Simulation summary

Within ωB97M-V//ωB97X-D3(BJ), the gas-phase reaction SiCl(CH3)3 + SiH3OH → Si(CH3)3(OSiH3) + HCl (second reactant: a molecular model of a lone silanol, in its smallest model; surface modeled: silica) is found to have a Eckart tunneling factor at the highest transition state (100 °C) of 1, a Eckart tunneling factor at the highest transition state (200 °C) of 1, a Eckart tunneling factor at the highest transition state (300 °C) of 1 and a Eckart tunneling factor at the highest transition state (400 °C) of 1. the gas-phase silylation Ir(MeCp)(chd) + SiH4 → Ir(SiH3)(chd) + MeCpH (MeCpH: 1-methylcyclopentadiene, chd: 1,3-cyclohexadiene) was studied in ωB97M-V//ωB97X-D3(BJ), where its Eckart tunneling factor at the highest transition state (100 °C) equals 1, its Eckart tunneling factor at the highest transition state (200 °C) equals 1, its Eckart tunneling factor at the highest transition state (300 °C) equals 1 and its Eckart tunneling factor at the highest transition state (400 °C) equals 1. the reaction of Pt(CH2CHCH2)2 with HCOOH to form Pt(CH2CHCH2)(HCOO) and CH3CHCH2 in the gas phase was studied in ωB97M-V//ωB97X-D3(BJ), where its Eckart tunneling factor at the highest transition state (100 °C) equals 2.8, its Eckart tunneling factor at the highest transition state (200 °C) equals 1.9, its Eckart tunneling factor at the highest transition state (300 °C) equals 1.5 and its Eckart tunneling factor at the highest transition state (400 °C) equals 1.4. the gas-phase protolysis Zn(CH3)2 + N2H4 → Zn(NH2NH)(CH3) + CH4 was studied in ωB97M-V//ωB97X-D3(BJ), where its Eckart tunneling factor at the highest transition state (100 °C) equals 7.6, its Eckart tunneling factor at the highest transition state (200 °C) equals 3, its Eckart tunneling factor at the highest transition state (300 °C) equals 2 and its Eckart tunneling factor at the highest transition state (400 °C) equals 1.6. the gas-phase reaction MoO2Br2 + Si(OH)2(OSiH3)2 → MoO2(OSi(OH)(OSiH3)2)Br + HBr (second reactant: a molecular model of a geminal silanol; surface modeled: silica) was studied in ωB97M-V//ωB97X-D3(BJ) (remark: another of the model's groups binds in the highest saddle, which may lie too low), where its Eckart tunneling factor at the highest transition state (100 °C) equals 1.3, its Eckart tunneling factor at the highest transition state (200 °C) equals 1.2, its Eckart tunneling factor at the highest transition state (300 °C) equals 1.1 and its Eckart tunneling factor at the highest transition state (400 °C) equals 1.1. the bimolecular gas-phase exchange RuF5 + SiH2Cl2 → RuHF4 + SiHCl2F was studied in ωB97M-V//ωB97X-D3(BJ), where its Eckart tunneling factor at the highest transition state (100 °C) equals 1, its Eckart tunneling factor at the highest transition state (200 °C) equals 1, its Eckart tunneling factor at the highest transition state (300 °C) equals 1 and its Eckart tunneling factor at the highest transition state (400 °C) equals 1. Within ωB97M-V//ωB97X-D3(BJ), the formation of Si(CH3)3 and OH from SiH(CH3)3 and a free O atom via gas-phase abstraction is found to have a Eckart tunneling factor at the highest transition state (100 °C) of 1, a Eckart tunneling factor at the highest transition state (200 °C) of 1, a Eckart tunneling factor at the highest transition state (300 °C) of 1 and a Eckart tunneling factor at the highest transition state (400 °C) of 1. the gas-phase reaction Si(OCH3)3(CH2CH2CH3) + SiH(OSiH3)3 → Si(OCH3)2(CH2CH2CH3)(Si(OSiH3)3) + CH3OH (second reactant: a molecular model of a hydride; surface modeled: silica) was studied in ωB97M-V//ωB97X-D3(BJ), where its Eckart tunneling factor at the highest transition state (100 °C) equals 1.3, its Eckart tunneling factor at the highest transition state (200 °C) equals 1.2, its Eckart tunneling factor at the highest transition state (300 °C) equals 1.1 and its Eckart tunneling factor at the highest transition state (400 °C) equals 1.1. Within ωB97M-V//ωB97X-D3(BJ), the gas-phase oxidative addition RhCp + H2O → RhHCp(OH) is found to have a Eckart tunneling factor at the highest transition state (100 °C, singlet path) of 2.8, a Eckart tunneling factor at the highest transition state (200 °C, singlet path) of 1.8, a Eckart tunneling factor at the highest transition state (300 °C, singlet path) of 1.5 and a Eckart tunneling factor at the highest transition state (400 °C, singlet path) of 1.3. the gas-phase ligand exchange NbI5 + SiH3N(CH3)2 → Nb(N(CH3)2)I4 + SiH3I was studied in ωB97M-V//ωB97X-D3(BJ), where its Eckart tunneling factor at the highest transition state (100 °C) equals 1, its Eckart tunneling factor at the highest transition state (200 °C) equals 1, its Eckart tunneling factor at the highest transition state (300 °C) equals 1 and its Eckart tunneling factor at the highest transition state (400 °C) equals 1. the gas-phase conversion of SiH2Cl2 to SiH3SiH2Cl via silylation by SiH4 with release of HCl was studied in ωB97M-V//ωB97X-D3(BJ), where its Eckart tunneling factor at the highest transition state (100 °C) equals 1.8, its Eckart tunneling factor at the highest transition state (200 °C) equals 1.4, its Eckart tunneling factor at the highest transition state (300 °C) equals 1.3 and its Eckart tunneling factor at the highest transition state (400 °C) equals 1.2. Within ωB97M-V//ωB97X-D3(BJ), the Ni(dmap)2 + H → Ni(CH3N(CH3)CH2CH(CH2)O)(dmap) + H2 abstraction channel in the gas phase (dmap: 1-dimethylamino-2-propoxide) (remark: spin-contaminated) is found to have a Eckart tunneling factor at the highest transition state (100 °C) of 3.2, a Eckart tunneling factor at the highest transition state (200 °C) of 2, a Eckart tunneling factor at the highest transition state (300 °C) of 1.6 and a Eckart tunneling factor at the highest transition state (400 °C) of 1.4.